* K3NdHo2Te6 (potassium neodymium holmium telluride) (space group No. 12): r2SCAN+rVV10 shifted to the HSE06 gap refractive index along c* at a wavelength of 589 nm 2.58, refractive index for 589 nm light polarised parallel to the b-axis 2.90, refractive index at 589 nm for light polarized along a 2.90
* CuSeF6 (space group No. 2): r2SCAN shifted to the HSE06 gap refractive index for 589 nm light polarised perpendicular to (010) 1.72, refractive index at 589 nm in a direction 7° from the a axis 1.91, principal index of refraction at λ = 589 nm with vibration direction 8° from c 1.93